Cu2InAlO4 [C2/m]
functional: GGA-PBE
elastic Debye temperature: 441.6 K

Al4InP5(11-20) surface [R3m], 7.8 Å film
functional: HSE03
computed band gap: 1.87 eV